First-principles data

Q: What does r2SCAN+SOC give for C18H10Cd2N4O12 (C2/m)?
A: The r²SCAN bandgap including SOC is 1.99 eV.

Q: What does r2SCAN+SOC give for CaAg2SnS4 (I-42m)?
A: The r²SCAN bandgap including SOC is 1.41 eV.

Task: estimate the r2SCAN+SOC result for Li7Sr2CuN4 (Imm2).
Answer: r²SCAN bandgap including SOC 0.60 eV

Q: What does r2SCAN+SOC give for wurtzite AlP (P6_3mc)?
A: The r²SCAN bandgap including SOC is 2.28 eV.
Experimentally, AlP (F-43m) has a band gap of 2.43 eV.

Q: What does r2SCAN+SOC give for C3H9Br2N (P2_1/c)?
A: The r²SCAN bandgap including SOC is 4.73 eV.

Task: estimate the r2SCAN+SOC result for Y2(CN2)NCl (Cmmm).
Answer: r²SCAN bandgap including SOC 2.27 eV

Q: What does r2SCAN+SOC give for C16H14O4S (P-1)?
A: The r²SCAN bandgap including SOC is 3.03 eV.

Q: What does r2SCAN+SOC give for Cs2HgZnF6 (Fm-3m)?
A: The r²SCAN bandgap including SOC is 2.28 eV.

Q: What does r2SCAN+SOC give for C16H16Ag2F6N2O6S4 (P-1)?
A: The r²SCAN bandgap including SOC is 2.88 eV.

Task: estimate the r2SCAN+SOC result for BaSeS (Cccm).
Answer: r²SCAN bandgap including SOC 1.00 eV

Task: estimate the r2SCAN+SOC result for CaMg2BiAs (P3m1).
Answer: r²SCAN bandgap including SOC 0.63 eV

Q: What does r2SCAN+SOC give for Bi2OSe2 (P4/nmm)?
A: The r²SCAN bandgap including SOC is 0.38 eV.

Q: What does r2SCAN+SOC give for NbS2BrCl (P-1)?
A: The r²SCAN bandgap including SOC is 1.69 eV.

Task: estimate the r2SCAN+SOC result for C2H6N4S2 (C2/c).
Answer: r²SCAN bandgap including SOC 3.86 eV

Task: estimate the r2SCAN+SOC result for LiScTeSe (P3m1).
Answer: r²SCAN bandgap including SOC 1.05 eV

Q: What does r2SCAN+SOC give for NaZnInF4 (P21/m)?
A: The r²SCAN bandgap including SOC is 3.68 eV.

Q: What does r2SCAN+SOC give for C18H16BrN (P-1)?
A: The r²SCAN bandgap including SOC is 3.15 eV.

Task: estimate the r2SCAN+SOC result for Na2PdF4 (P21/c).
Answer: r²SCAN bandgap including SOC 1.72 eV

Task: estimate the r2SCAN+SOC result for BaPtO3 (P6_3cm).
Answer: r²SCAN bandgap including SOC 2.19 eV

Q: What does r2SCAN+SOC give for YWN3 (P21/m)?
A: The r²SCAN bandgap including SOC is 1.75 eV.

Task: estimate the r2SCAN+SOC result for BaLaZnNbO6 (P1).
Answer: r²SCAN bandgap including SOC 3.63 eV

Task: estimate the r2SCAN+SOC result for SrCa2SnS4 (P2/m).
Answer: r²SCAN bandgap including SOC 2.07 eV

Task: estimate the r2SCAN+SOC result for KRuInH6 (P312).
Answer: r²SCAN bandgap including SOC 2.31 eV

Q: What does r2SCAN+SOC give for BaH2I (Amm2)?
A: The r²SCAN bandgap including SOC is 3.49 eV.